Computed values

Formula; Space group; Method; Largest spin moment on one atom [μB]
Bi2ScFeO6; R3; PBE; 3.951
gadolinium cuprate; I4/mmm; r2SCAN+D3(BJ); 6.746